Computed values

compound, case, functional, remark, segregation energy E_seg referenced to the lowest-energy site in bulk NiSi (negative = favorable) [eV]
interstitial O at the asymmetric 104° grain boundary (2 -3 5)/(-1 0 -1) in MnP-type NiSi, "site ranked 3 of 156 from the most stable by a learned potential, 0.79 solute atoms per nm²", r2SCAN, not checked against measurements; the solute changed the boundary's structure; may depend on the cell's size, -1.90